Within DFT-PBE, MoTiSi2 in #25 is found to have a cell volume per atom of 15 Å^3/atom.
Ge2SiN4 in #160 (ε_biax = +1.5% in the (0001) plane) was studied in PET-OMat-S (machine-learned potential), where its cell volume per atom equals 10 Å^3/atom.